First-principles data

Sc3Ni2RuGa3 (P-62m) by r2SCAN => EFG Vzz (Ga) 6.50 ×10²¹ V/m², Ga quadrupolar asymmetry parameter ηQ 0.14, absolute value of the nuclear quadrupole coupling constant of gallium 26.9 MHz, Ga NQR frequency ν_NQR (highest line) 13.5 MHz
Na2CdIrF8 (Cmmm) by r2SCAN => EFG Vzz (Na) -0.55 ×10²¹ V/m², Na quadrupolar asymmetry parameter ηQ 0.76, absolute value of the nuclear quadrupole coupling constant of sodium 1.37 MHz, Na NQR frequency ν_NQR (highest line) 0.749 MHz, EFG Vzz (Cd) -22.5 ×10²¹ V/m², Cd quadrupolar asymmetry parameter ηQ 0.64
Fr2MnBr6 (Fm-3m) by r2SCAN+U+rVV10 => EFG Vzz (Fr) 0.006 ×10²¹ V/m², Fr quadrupolar asymmetry parameter ηQ 0.00, EFG Vzz (Mn) 0.00 ×10²¹ V/m², EFG Vzz (Br) 42.7 ×10²¹ V/m², Br quadrupolar asymmetry parameter ηQ 0.00, absolute value of the nuclear quadrupole coupling constant of bromine 319 MHz
Zr4TiZn (Cmmm) by r2SCAN => EFG Vzz (Ti) -1.19 ×10²¹ V/m², Ti quadrupolar asymmetry parameter ηQ 0.22, absolute value of the nuclear quadrupole coupling constant of titanium 7.09 MHz, Ti NQR frequency ν_NQR (highest line) 1.51 MHz, EFG Vzz (Zn) 1.40 ×10²¹ V/m², Zn quadrupolar asymmetry parameter ηQ 0.17
Lu₃SnC (Pm3̄m) by r2SCAN => EFG Vzz (Lu) -57.2 ×10²¹ V/m², Lu quadrupolar asymmetry parameter ηQ 0.00, absolute value of the nuclear quadrupole coupling constant of lutetium 4830 MHz, Lu NQR frequency ν_NQR (highest line) 1035 MHz, EFG Vzz (Sn) 0.00 ×10²¹ V/m², EFG Vzz (C) 0.00 ×10²¹ V/m²
Ag₃TeS₃ (P2₁/m) by r2SCAN => EFG Vzz (Te) -95.1 ×10²¹ V/m², Te quadrupolar asymmetry parameter ηQ 0.22
BaSrPdZn (R3m) by r2SCAN+rVV10 => EFG Vzz (Zn) 7.42 ×10²¹ V/m², Zn quadrupolar asymmetry parameter ηQ 0.00, absolute value of the nuclear quadrupole coupling constant of zinc 21.9 MHz, Zn NQR frequency ν_NQR (highest line) 6.56 MHz
Rb3AuF8 (P63mc) by r2SCAN => EFG Vzz (Rb) -9.33 ×10²¹ V/m², Rb quadrupolar asymmetry parameter ηQ 0.16, absolute value of the nuclear quadrupole coupling constant of rubidium 30.1 MHz, Rb NQR frequency ν_NQR (highest line) 15.1 MHz
CeEuOS₂ (P4/nmm) by r2SCAN => EFG Vzz (Eu) 8.93 ×10²¹ V/m², Eu quadrupolar asymmetry parameter ηQ 0.00, absolute value of the nuclear quadrupole coupling constant of europium 195 MHz, Eu NQR frequency ν_NQR (highest line) 58.5 MHz, EFG Vzz (O) 0.21 ×10²¹ V/m², O quadrupolar asymmetry parameter ηQ 0.00
YAgSnCl₆ (P3̄1c) by r2SCAN+rVV10 => EFG Vzz (Cl) 6.83 ×10²¹ V/m², Cl quadrupolar asymmetry parameter ηQ 0.94, absolute value of the nuclear quadrupole coupling constant of chlorine 13.5 MHz, Cl NQR frequency ν_NQR (highest line) 7.66 MHz
WFe₄Zn (F4̄3m) by r2SCAN => EFG Vzz (W) 0.00 ×10²¹ V/m², EFG Vzz (Fe) -9.01 ×10²¹ V/m², Fe quadrupolar asymmetry parameter ηQ 0.00, EFG Vzz (Zn) 0.00 ×10²¹ V/m²
LaSn₂Bi₃ (Pmc2₁) by r2SCAN+rVV10 => EFG Vzz (La) -2.23 ×10²¹ V/m², La quadrupolar asymmetry parameter ηQ 0.58, absolute value of the nuclear quadrupole coupling constant of lanthanum 11.1 MHz, La NQR frequency ν_NQR (highest line) 2.30 MHz